Calculated properties

Q: What does r²SCAN give for cubic TiVWCr (space group F-43m, cubic)?
A: The enthalpy of formation is 0.06 eV/atom.

Q: What does r²SCAN give for tetragonal Ba2SeO5 (space group I4mm, tetragonal)?
A: The enthalpy of formation is -2.07 eV/atom.